DFT results

crystal & system & theory & remark & result \\
\hline
Cl_O defect in amorphous InGaZnO$_{4}$ & Fermi level at the conduction band minimum, against ½Cl2 and ½O2 & HISS & a learned potential made the glass; not checked against measurements; some of its traps are shallow in r2SCAN, and may ionise in a larger cell & σ of the defect formation energy E^f over all sampled sites for q = -1 0.68 eV \\
V_O+2H complex in a-InZnO (In:Zn = 2:1) & Fermi level at the conduction band minimum, against ½O2 and ½H2 & HISS & a learned potential made the glass; not checked against measurements & σ of the defect formation energy E^f over all sampled sites for q = +2 0.39 eV; σ of the defect formation energy E^f over all sampled sites for q = 0 0.37 eV \\
V_O+2H complex in a-GaZnO (Ga:Zn = 1:2) & Fermi level at the conduction band minimum, against ½O2 and ½H2 & DD-PBE0 & a learned potential made the glass; not checked against measurements & σ of the defect formation energy E^f over all sampled sites for q = +2 0.66 eV; σ of the defect formation energy E^f over all sampled sites for q = 0 0.39 eV \\
a-InGaZnO (In:Ga:Zn = 4:1:1) with one O atom replaced by N & Fermi level at the conduction band minimum, against ½N2 and ½O2 & HSE06 (relaxed in HSE06) & a learned potential made the glass; not checked against measurements, and a related check on crystals missed & σ of the defect formation energy E^f over all sampled sites for q = 0 0.20 eV; σ of the defect formation energy E^f over all sampled sites for q = -1 0.24 eV \\